First-principles data

At the PBEsol on r²SCAN geometries level, Sb on Mo's site at the top of the slip by 1/2[11-1] on (112) in Mo (space group Im-3m) (remark: not checked against measurements) shows a segregation energy (on the site nearest the fault plane, negative if bound) of -0.937 eV.

According to HSE06 on r²SCAN geometries (VASP), Al substituting for C at an intrinsic stacking fault (ISF) on (111) in SiC (space group F-43m) (in the q = -1 charge state) (remark: not checked against measurements; uncertain by about 0.01 eV from the potential step across the fault) has a segregation energy (on the site nearest the fault plane, negative if bound, from the side of the polar fault on which the guest's energy is lower) of 0.126 eV and a segregation energy (on the lowest site near the fault, negative if bound, from the side of the polar fault on which the guest's energy is lower) of 0.004 eV.

At the BEEF-vdW on rescaled rev-vdW-DF2 geometries level, a single Pt dopant replacing a host atom 2.4 Å under the Al(111) surface (remark: the same calculation in rev-vdW-DF2 missed its lab check on pure metals; reference state: run without spin, though it may be magnetic) shows a segregation energy (from the like site 4.7 Å deep, negative if this site is favored) of 0.03 eV.

According to r²SCAN+rVV10 on rescaled rev-vdW-DF2 geometries, Mo in place of one Si atom 0.6 Å below the Co/Si-terminated CoSi(100) surface (remark: the same calculation in rev-vdW-DF2 missed its lab check on pure metals; the slab may have a lower magnetic state) has a segregation energy (from the like site 4.4 Å deep, negative if this site is favored) of -0.57 eV.

According to BEEF-vdW on rescaled rev-vdW-DF2 geometries, Al-substituted ScSi(010) (Sc-terminated, one Sc → Al, site depth 2.6 Å) (axes c < a < b) (remark: the same calculation in rev-vdW-DF2 missed its lab check on pure metals; reference state: run without spin, though it may be magnetic) has a segregation energy (from the like site 4.8 Å deep, negative if this site is favored) of 0.04 eV.

At the PBEsol on rescaled r²SCAN geometries (VASP) level, H occupying an interstitial site at a (111) extrinsic fault in Ge (space group Fd-3m) (in the q = +1 charge state) (remark: not checked against measurements) shows a segregation energy (on the lowest site in or beside the fault, negative if bound) of -0.099 eV.

At the PBEsol on r²SCAN geometries level, substitutional Pt solute on the Ru site at the (0001) growth fault (I1) in Ru (space group P63/mmc) (remark: not checked against measurements; the reference site may not be converged) shows a segregation energy (on the site nearest the fault plane, negative if bound) of -0.241 eV.

According to RPBE on r²SCAN geometries, interstitial B atom at a coherent twin interface on the (112) plane of Nb (space group Im-3m) (laterally displaced from the ideal structure) (remark: not checked against measurements; may be too low, as whole planes slid; may not be converged with the cell's size) has a segregation energy (on the lowest site in the fault, negative if bound) of -0.232 eV.

According to HSE06 on r²SCAN geometries, lithium on the zinc site at the (10-10) inversion domain boundary (IDB*) in ZnO (space group P63mc) (in the q = -1 charge state) (remark: not checked against measurements) has a segregation energy (on the site nearest the fault plane, negative if bound) of -0.068 eV.

According to PBEsol on r²SCAN geometries, substitutional La on the Cu site at the (111) extrinsic stacking fault in Cu (space group Fm-3m) (remark: not checked against measurements) has a segregation energy (on the site nearest the fault plane, negative if bound) of -0.140 eV.

At the HSE06 on r²SCAN geometries (VASP) level, interstitial Cu at the I3 (T2) stacking fault on (0001) in Si (space group P63/mmc) (in the q = +1 charge state) (remark: not checked against measurements) shows a segregation energy (on the lowest site in or beside the fault, negative if bound) of -0.105 eV.

According to HSE06 on r²SCAN geometries (VASP), substitutional As on the Ga sublattice at an anti-phase boundary on (110) in GaP (space group F-43m) (translated along the interface relative to the ideal geometry, total charge 0) (remark: not checked against measurements; the reference site may not be converged) has a segregation energy (on the site nearest the fault plane, negative if bound) of -0.592 eV.

At the PBEsol on rescaled r²SCAN geometries (VASP) level, Se substituting for P at an intrinsic stacking fault (ISF) on (111) in AlP (space group F-43m) (in the q = +1 charge state) (remark: not checked against measurements; uncertain by about 0.005 eV from the potential step across the fault) shows a segregation energy (on the site nearest the fault plane, negative if bound, from the side of the polar fault on which the guest's energy is lower) of 0.045 eV and a segregation energy (on the lowest site near the fault, negative if bound, from the side of the polar fault on which the guest's energy is lower) of -0.003 eV.

According to HSE06 on r²SCAN geometries (VASP), the As vacancy at the (111) coherent twin boundary in GaAs (space group F-43m) (twinned by rotation, not reflection, net charge +1) (remark: not checked against measurements; uncertain by about 0.005 eV from the potential step across the fault) has a segregation energy (on the site nearest the fault plane, negative if bound, from the side of the polar fault on which the guest's energy is lower) of -0.039 eV and a segregation energy (on the lowest site near the fault, negative if bound, from the side of the polar fault on which the guest's energy is lower) of -0.045 eV.

At the r²SCAN level, the zirconium vacancy at the (0001) I2 stacking fault in Zr (space group P63/mmc) (remark: not checked against measurements) shows a segregation energy (on the site nearest the fault plane, negative if bound) of 0.051 eV and a segregation energy (on the lowest site near the fault, negative if bound) of -0.075 eV.

At the PBEsol on r²SCAN geometries level, the N vacancy at the I1 stacking fault on (0001) in GaN (space group P63mc) (charge +1) (remark: not checked against measurements) shows a segregation energy (on the site nearest the fault plane, negative if bound, from the side of the polar fault on which the guest's energy is lower) of 0.038 eV and a segregation energy (on the lowest site near the fault, negative if bound, from the side of the polar fault on which the guest's energy is lower) of 0.001 eV.